Calculated properties

| Compound | Method | Remark | Transition-state Ta–N bond length for the bond being broken [Å] | Bader charge on the adsorbate in the transition state (net) [e] | ΔZPE‡ (forward) [eV] |
|---|---|---|---|---|---|
| the reaction Ta(CH3O)4N* → Ta(CH3O)4* + N* on N-terminated ε-TaN(10-11) | rev-vdW-DF2 | the saddle has no imaginary mode on a rigid slab; the barrier may be too low, as DFT didn't follow the whole path | 3.18 | -1.29 | 0.00 |